DFT results

## α-cristobalite SiO2(101) with 4.9 single silanols per nm², band of the Si-O stretch of OH bonded to Si (mixed with the bend of OH bonded to Si; motion of the slab's own bonds; one mode per cell) at the reacting site before the step Hf-O-H* + Hf(NMe2)4 → Hf-O-Hf(NMe2)3* + HNMe2 (earlier: HfCl4 binds at O-H and loses Cl as HCl, then H2O replaces the grafted group's Cl with OH, releasing HCl (three times)), 1.6 nm² cell
r²SCAN+rVV10 results
bond length averaged over the stretching bonds: 1.614 angstrom
axial component of the bond's Cartesian interatomic force constant: 28.0 eV/Å²
share of the assigned vibration in the band: 48 %

## β-Si3N4(0001) surface terminated with 6.0 OH and 6.0 NH per nm², band of the N-H stretch of hydrogen-bonded NH bonded to two Si (one mode per cell) at the reacting site after the step O-H* + Hf(NMe2)4 → O-Hf(NMe2)3* + HNMe2, 1.5 nm² surface cell
r²SCAN+rVV10 results
remark: the product may have lower forms
bond length averaged over the stretching bonds: 1.013 angstrom
axial component of the bond's Cartesian interatomic force constant: 41.0 eV/Å²
length of the H···O hydrogen bond: 2.19 angstrom